Computed values

Q: What does r2SCAN give for WNi₂Rh (Pnma, no. 62)?
A: The ρλ along the worst axis is 24.2 ×10⁻¹⁶ Ω m².

Q: What does r2SCAN give for Hf₆FeP₂ (P-62m, no. 189)?
A: The ρλ along the worst axis is 49.9 ×10⁻¹⁶ Ω m².